Tb3Ni13B2 [P6/mmm] by r2SCAN meta-GGA (remark: metallic, and in good metals electrons carry most of the heat) => K/G 2.07, longitudinal elastic wave velocity (v_l) 5.50 km/s, transverse elastic wave velocity v_t 2.98 km/s, average speed of sound 3.33 km/s, characteristic Debye temperature Θ 427 K, minimum lattice contribution to the thermal conductivity 1.2 W/m·K
La3Au3Al [No. 12] by r2SCAN meta-GGA => free-carrier plasma frequency 2.62 eV, rms Fermi velocity ⟨v_F²⟩^(1/2) 2.85 ×10⁵ m/s, interconnect figure of merit ρλ 21.9 ×10⁻¹⁶ Ω m², lowest plasma frequency ω_p 2.04 eV, largest principal value of ω_p 3.32 eV, best-axis ρλ 14.1 ×10⁻¹⁶ Ω m²
Sr3CoRu2O9 [No. 164] by r2SCAN+U => bulk modulus K 160 GPa
Sr3Pt4Al4 [No. 217] by r2SCAN meta-GGA => bulk modulus K 82 GPa